Computed values

We ran r²SCAN+rVV10 on rescaled r²SCAN geometries on H trapped at a vacancy of O in O$_{2}$Ru (space group P4$_{2}$/mnm) (H coordinated by 3 Ru and 1 O) (remark: not checked against measurements; run without spin, though r2SCAN would give the crystal moments) and found that its ZPE-uncorrected E$_{bind}$(H_i–vacancy) with attraction taken as positive is 1.19 eV and its H–vacancy binding energy (relative to interstitial H, positive for attraction, with r2SCAN ZPE correction) is 1.33 eV.

We ran RPBE on rescaled r²SCAN geometries on H trapped at a vacancy of Al in AlRh (space group Pm-3m) (H coordinated by 2 Rh and 1 Al) (remark: not checked against measurements) and found that its ZPE-uncorrected E$_{bind}$(H_i–vacancy) with attraction taken as positive is 0.84 eV and its H–vacancy binding energy (relative to interstitial H, positive for attraction, with r2SCAN ZPE correction) is 0.84 eV.

We ran r²SCAN+rVV10 on rescaled r²SCAN geometries on H trapped at a vacancy of B in B$_{2}$Ta (space group P6/mmm) (H coordinated by 3 Ta and 4 B) (remark: not checked against measurements; the real crystal is probably full of vacancies, unlike this ideal one) and found that its ZPE-uncorrected E$_{bind}$(H_i–vacancy) with attraction taken as positive is 1.60 eV and its H–vacancy binding energy (relative to interstitial H, positive for attraction, with r2SCAN ZPE correction) is 1.61 eV.

When H trapped at a vacancy of Ti in Si$_{2}$Ti (space group Cmcm) (H coordinated by 2 Si and 2 Ti) is calculated with PBEsol on rescaled r²SCAN geometries (remark: not checked against measurements), the ZPE-uncorrected E$_{bind}$(H_i–vacancy) with attraction taken as positive is 0.39 eV and the H–vacancy binding energy (relative to interstitial H, positive for attraction, with r2SCAN ZPE correction) is 0.41 eV.

We ran r²SCAN on H trapped at a vacancy of Al in Al$_{2}$Pt (space group Fm-3m) (H coordinated by 1 Pt and 1 Al) (remark: not checked against measurements) and found that its ZPE-uncorrected E$_{bind}$(H_i–vacancy) with attraction taken as positive is 0.60 eV and its ZPE-corrected binding energy of interstitial hydrogen to the vacancy (positive for attraction) is 0.61 eV.

We ran r²SCAN+rVV10 on rescaled r²SCAN geometries on H trapped at a vacancy of W in CW$_{2}$ (space group P-31m) (H coordinated by 3 W and 1 C) (remark: not checked against measurements) and found that its ZPE-uncorrected E$_{bind}$(H_i–vacancy) with attraction taken as positive is 0.70 eV and its H–vacancy binding energy (relative to interstitial H, positive for attraction, with r2SCAN ZPE correction) is 0.62 eV.